Calculated properties

Task: estimate the G0W0 with spin-orbit coupling result for Li2MgSnTe4 (I-42m).
Answer: theoretical VBM–CBM gap 2.10 eV

Q: What does DFT (r2SCAN) give for HfOS (P2_13)?
A: The D_calc is 8.21 g/cm^3, the E_compound − E_competing phases is -4 meV/atom and the E_coh is 6.86 eV/atom.

Q: What does DFT (r2SCAN) give for KNbN2 (I-42d)?
A: The D_calc is 3.63 g/cm^3, the E_compound − E_competing phases is 7 meV/atom and the E_coh is 5.21 eV/atom.

Q: What does Boltzmann equation in PET-MAD, on a structure that the potential relaxed and DFT didn't give for NaLiSiS3 (P21/c) (temperature: 300)?
A: The mean phonon thermal conductivity κph at 300 K from the Peierls-Boltzmann equation with a learned interatomic potential is 1.13 W/mK, the lattice contribution to the thermal conductivity at 300 K, maximum over all directions (Boltzmann transport, machine-learnt potential) is 1.24 W/mK, the smallest principal value of the MLIP-based BTE lattice thermal conductivity tensor at 300 K is 1.03 W/mK, the κL anisotropy (max/min) at 300 K from the phonon BTE with an ML potential is 1.20, the isotopically pure mean κL at 300 K (MLIP, BTE) is 1.14 W/mK and the MLIP-BTE average phonon linewidth normalized by frequency at 300 K is 4.3 %.

Q: What does DFT (r2SCAN) give for LiSi6As3 (Cc)?
A: The ΔHf is -0.15 eV/atom.

Q: What does DFT (PBEsol) give for Pt2CuIn (P4/mmm)?
A: The electrical resistivity of a square nanowire 8 nm wide at 300 K is 16.5 μΩ-cm.

Task: estimate the a calculation of effective masses (r2SCAN on HSE06's structure, without spin-orbit coupling) result for Li5BiO5 (C2/m).
Answer: absolute VBM offset between spin channels 0.00 eV

Q: What does an independent-particle absorption spectrum (r2SCAN+rVV10, shifted to HSE06's gap) give for LiTcO2F4 (P-42_1m)?
A: The birefringence at 589 nm is 0.036, the refractive index n (λ = 589 nm) is 1.98 and the theoretical offset of the absorption edge above Eg is 0.05 eV.